V₇Rh (I4/mmm, tetragonal), (100) face, 8.4 Å thick layer by DFT (PBEsol) → surface energy 2.89 J/m2
TaNbCAs (P3̄m1, trigonal), Ge replacing As, substitution level 1/8 by HISS → density of states within about 0.4 eV of the Fermi level 0.242 states/eV per atom
tetragonal lanthanum orthovanadate, Al replacing vanadium, substitution level 1/8 by rMS-RPBEl (remark: doubtful: it includes the strain energy of another functional's geometry) → substitution energy 4.56 eV
Ni₈SnAs₂ (P1̄, triclinic), (100) face, 12.3 Å thick layer by DFT (PBEsol) → surface energy 1.57 J/m2
Ta₂Co₆B (Fm3̄m, cubic), C replacing B, substitution level 1/4 by DFT (PBEsol) → density of states within about 0.4 eV of the Fermi level 0.580 states/eV per atom, spin polarisation near the Fermi level -7.16 %, net spin moment of the cell 1.47 μB, largest spin moment on one atom 0.088 μB
TaWGe₂Si₂ (P4/mmm, tetragonal) by SevenNet-l3i5 (machine-learned potential) → volume 15.0 Å³/atom
Tl₃ClBr₂ (C2/m, monoclinic), I replacing Cl, substitution level 1/5 by LAK (remark: doubtful: it includes the strain energy of another functional's geometry) → substitution energy 0.77 eV
MoRh2 (Pnma), (100) surface, 9.4 Å film by BEEF-vdW (remark: doubtful: it includes the strain energy of another functional's geometry) → surface energy 2.58 J/m2
rock-salt plutonium monosulphide by DFT (PBEsol) → net moment 2.74 μB/atom
Ca₃Zn₄ (Immm, orthorhombic), (010) face, 6.6 Å thick layer by DFT (PBEsol) (remark: doubtful) → density of states within about 0.2 eV of the Fermi level 0.762 states/eV per atom
ZrPdIn₅ (P4/mmm, tetragonal), neutral Zr on the Pd site, 28-atom supercell, referenced to the pure elements by hybrid DFT (HSE06) (remark: doubtful: it includes the strain energy of another functional's geometry) → defect formation energy 1.92 eV
Pt₄PdNi₅ (P4/mmm, tetragonal) by DFT (PBEsol) (remark: without LO-TO splitting) → top optical phonon 252 cm-1
MgCdZn2Te4 (Pm), As substituting for Te (next to 1 Cd, 2 Mg and 1 Zn), 25% As by DFT (r2SCAN) → lattice constant a 7.355 Å, lattice constant b 4.298 Å, lattice constant c 7.484 Å, mean distance from the doped site to its 4 nearest neighbours 2.547 Å, change in volume per atom -6.128 %
CsSr₂SbO₅ (Immm, orthorhombic) by HSE12 → median energy of the optical transitions 11.60 eV
Cs₂BaZn₂S₄ (C2/m, monoclinic) by PET-OMat-S (machine-learned potential) → energy of formation -1.23 eV/atom
V₆Mo₂Mn (C2/m, monoclinic) by r2SCAN+rVV10 → density of states within about 0.2 eV of the Fermi level 0.975 states/eV per atom
Cd2SnS2Se (P3m1), (11-20) surface, 4.0 Å film by DFT (PBEsol) → ionization energy 5.64 eV
La₂Au (Pnma, orthorhombic), (001) face, 4.7 Å thick layer by PET-OMAD-S (machine-learned potential) → surface energy 0.76 J/m2
MgPt2Ga (I4/mmm), Zn substituting for Mg, 1 in 8 by mBEEF (remark: doubtful: it includes the strain energy of another functional's geometry) → substitution energy 0.92 eV
VFe₂Pt₂ (C2/m, monoclinic) by PBEsol+DMFT → largest lasting moment of a d shell in the paramagnet 1.699 μB, largest instantaneous moment of a d shell 2.356 μB, mass enhancement of the quasiparticles 2.906
Ca3MgIn (Cmcm), (001) surface, 8.2 Å film by DFT (r2SCAN) → mean distance to the nearest neighbour 3.312 Å, distance between the film's outermost nuclei 5.723 Å, shortest distance between two atoms 3.264 Å
AgCu₃Au₄Sn₄ (C2/m, monoclinic), (010) face, 13.1 Å thick layer by MACE-MPA-0 (machine-learned potential) → surface energy 0.49 J/m2
Y₂PdGe (Amm2, orthorhombic), (110) face, 11.5 Å thick layer by rMS-RPBEl → computed band gap 0.00 eV
D022 vanadium trialuminide (I4/mmm, tetragonal), Sr replacing vanadium, substitution level 1/9 by DFT (r2SCAN) → lattice constant a 3.798 Å, lattice constant c 8.399 Å, mean distance from the doped site to its 12 nearest neighbours 2.902 Å, change in volume per atom 4.866 %